{"formula": "β-Ga2O3", "sg": "C2/m", "case": "vanadium (V, which isn't a vacancy) on Ga's site, on the Ga site with 4 O neighbours at a mean 1.84 Å, net spin 0 μB at charge +2 and 1 μB at charge +1, in a metastable form at charge +1", "xc": "r2SCAN", "remark": "such barriers missed their lab check, and real ones can be far lower", "Eb (Marcus), electron capture, q = +2 [eV]": 0.03}
{"formula": "SiI₂* dissociation to SiI* + I* over Si-precovered, Si-terminated NbSi₂(101̄2) (15.6 adatoms/nm²)", "case": "1.53 nm² cell", "xc": "harmonic transition-state theory on r2SCAN+rVV10//rev-vdW-DF2", "remark": "the same calculation in rev-vdW-DF2 missed its lab check on clean surfaces' barriers; the surface itself rearranges; the layer rearranges into a lower form than its reference; an adsorbed state may be short-lived; the layer has a lower arrangement that the search missed; the layer is metastable", "log10 of the forward rate constant in s⁻¹ at 200 °C": 11.6, "log10 of the forward rate constant in s⁻¹ at 300 °C": 11.8, "log10 of the forward rate constant in s⁻¹ at 400 °C": 12.0, "log10 of the reverse reaction rate per site in s⁻¹ at unit coverages and 300 °C": 6.6}
{"formula": "tetragonal strontium titanate", "sg": "I4/mcm", "case": "Cr-on-Ti substitution (CrTi), charge +1, spin 1/2, about C1 symmetry, nucleus: Sr with 12 O at 2.65 to 2.95 Å, 3.31 Å from the atom with the most spin", "xc": "r2SCAN on HSE06 geometries", "remark": "some of the distortion may be the host's own", "CQ(⁸⁷Sr) [MHz]": 7.55, "site spin magnetisation (Voronoi-cell integration) [electrons]": 0.001}
{"formula": "ordered Hf₀.₅Zr₀.₅O₂", "sg": "Pc", "case": "H–Ta complex (Hᵢ–Ta_Hf), polar orthorhombic phase, Hf and Zr in alternate (001) planes, charge -1, C1 symmetry, local vibrational mode: the 2nd highest of 3", "xc": "RPBE at r2SCAN's lattice", "harmonic frequency ω [cm-1]": 1413}
{"formula": "clean Ge(001)-(2×1) apart from the reaction site", "case": "reaction GeCl3* → GeCl2* + Cl* (decomposition of an adsorbed fragment; the group's Cl moves to a surface Ge atom that is two bonds from its site, and its Ge atom bonds to a surface Ge atom that is two bonds from its site) at the two atoms of one dimer (Ge-GeCl3 and Ge-Cl), 2.56 nm² cell", "xc": "r2SCAN+rVV10", "remark": "not checked against measurements; a state with two lone dangling bonds may have a lower, spin-polarized form; other bonds change too", "reaction energy [eV]": -0.13}
{"formula": "orthorhombic TiSi₂ (titanium disilicide)", "sg": "Fddd", "case": "iridium atoms randomly occupying titanium lattice sites, 2.9 per 100 lattice sites, or 9% of the Ti sites", "xc": "PBEsol", "shortest Ir–Ir distance [Å]": 3.35, "shortest Ir–Ti distance [Å]": 3.09, "shortest Ir–Si distance [Å]": 2.47, "shortest Ti–Ti distance [Å]": 3.12, "shortest Ti–Si distance [Å]": 2.48, "shortest Si–Si distance [Å]": 2.45}
{"formula": "Zn₂SnO₄ (P₄₁₂₂):Sb_Zn 12.5%, 3.1×10²¹ cm⁻³", "case": "periodic array of neutral dopants, site beside 4 O, at the undoped r2SCAN lattice, site symmetry 2, no spin-orbit coupling", "xc": "r2SCAN", "remark": "not checked against measurements; its carriers are neither clearly free nor bound", "doped-to-undoped conduction band velocity ratio at the filling level for one electron per dopant, corrected for supercell band folding": 0.76, "retained spectral weight (unfolded conduction band, at the level for 1 electron/dopant) [%]": 66, "Sb character of the conduction band at the Fermi level corresponding to one electron per dopant [%]": 11, "site-projected conduction-band weight (replaced atom, before doping, at the level reached with one electron per dopant) [%]": 3.3}
{"formula": "cubic AuAl₂ (purple plague)", "sg": "Fm3̄m", "case": "He at a vacancy trap on the Au sublattice, He next to 8 Al and 5 Au", "xc": "PBEsol on rescaled r2SCAN geometries", "remark": "not checked against measurements; a site further from the vacancy may bind it more", "ZPE-uncorrected E_bind(He_i–vacancy) with attraction taken as positive [eV]": -0.08, "He–vacancy binding energy (relative to interstitial He, positive for attraction, with r2SCAN ZPE correction) [eV]": -0.09}
{"formula": "short-circuited Cr(111)/wurtzite AlN(0001)/Cr(111) capacitor", "case": "8 cation planes thick, bcc Cr strained to fit the film, abrupt single-domain model", "xc": "HSE06 band edges on the r2SCAN+rVV10 line-up", "remark": "this method missed its lab check; an electrode reconstructed", "n-type SBH (polarization away from the interface) [eV]": 2.32, "EC − EF at the interface that the polarisation points towards [eV]": 2.73, "hole barrier Φh at the interface with negative bound polarization charge [eV]": 3.36, "hole barrier height for polarization directed toward the interface [eV]": 2.95}
{"formula": "the reaction Mo(CO)5* → Mo(CO)4* + CO* on Mo/Si-terminated tetragonal MoSi2(110)", "xc": "harmonic transition-state theory on rev-vdW-DF2", "remark": "this method missed its lab check on barriers; a pose with a barely broken bond is lower; the barrier may be far too high, as the path may not begin at the reactant's lowest pose; no saddle, as the path falls straight to the products", "log10 of the forward rate constant in s⁻¹ at 200 °C": 10.5, "log10 of the forward rate constant in s⁻¹ at 300 °C": 11.1, "log10 of the forward rate constant in s⁻¹ at 400 °C": 11.6}
{"formula": "bare GaN(101̄0) surface", "case": "ordered monolayer of the carboxylic acid C13H10O2 (R-COOH → RCOO* + H*, R = biphenyl-4-yl, H* on a surface anion)", "xc": "BEEF-vdW on rev-vdW-DF2 geometries", "remark": "this kind of calculation missed its lab check", "packing density with the lowest energy per molecule among 2.43, 3.04 and 4.06 [molecules/nm²]": 3.04}
{"formula": "(100)-oriented Si₀.₅Ge₀.₅ with a 2×1 surface whose dimer atoms each carry one H", "case": "etch step (*Si)GeF3 + HF(g) → *SiH + GeF4(g) (HF breaking the last Ge-Si back bond; once the site has reacted with 2 HF), at the Ge that starts bonded to F at 1.73, F at 1.75, F at 1.75 and Si at 2.39 Å, whose 2.39 Å bond breaks, 1.22 nm² cell", "xc": "r2SCAN+rVV10", "remark": "this method missed its lab check on barriers; one random arrangement of the alloy", "forward barrier from the adsorbed state [eV]": 2.09, "TS energy relative to isolated reactants [eV]": 1.63}
{"formula": "PtSSe (Se/Pt/S, bottom to top) atop monolayer PtS₂, AbC BaC stacking", "case": "sites lettered from the bottom, anions in capitals, strained to a common lattice", "xc": "optB86b-vdW", "remark": "not checked against measurements; sensitive to the choice of valence shells", "ΔE vs. AbC AcB stacking [meV per unit cell]": 13.73, "vertical separation between the closest atomic planes of neighboring layers [Å]": 2.904}
{"formula": "rutile-type TiO₂ with 2 In and 1 Mo substituted on the Ti sublattice per 16-formula-unit cell", "case": "lowest arrangement found, stress-free, space group P1, the ideal rutile cell's axes a ≤ b, single domain at 0 K and fixed strain", "xc": "PBEsol", "remark": "the same calculation in r2SCAN+rVV10 missed its lab check; the rutile cell can't hold a distortion that may lower it; undoped rutile TiO2 comes out much too soft", "εr along c between E = −1 and +1 MV/cm": 195, "induced polarization P_ind at E = 1 MV/cm (along c, stiffer polarity) [μC cm⁻²]": 16.22, "stored energy density U for a 1 MV/cm field in the less polarizable sense of the c axis [J/cm³]": 7.74, "field-induced polarisation along c at 1 MV/cm, softer sense [μC cm⁻²]": 18.15, "capacitive energy density at a c-axis field of 1 MV/cm (dielectrically softer polarity) [J/cm³]": 8.70}
{"formula": "cubic BAs", "sg": "F-43m", "case": "interstitial Pd, with the pure elements as reservoirs", "xc": "r2SCAN with HSE06 band edges", "remark": "a lower state may be missing; not checked against measurements", "energy of defect formation with the Fermi level at the gap centre [eV]": 4.51, "ground-state defect charge for EF − EV = Eg/2 [e]": 0.00}
{"formula": "the gas-phase oxidative addition NiCl2 + SiH2Cl2 → Ni(SiH2Cl)Cl3", "xc": "ωB97X-D3(BJ)", "remark": "a species has a lower, rearranged form; an atom bridges the metal and another atom in the product; a species is a high-lying quintet, not what would really form", "entropy change of the reaction at 298 K and 1 bar [J/(mol K)]": -120.2, "ΔZPE of reaction [kJ/mol]": -2.8}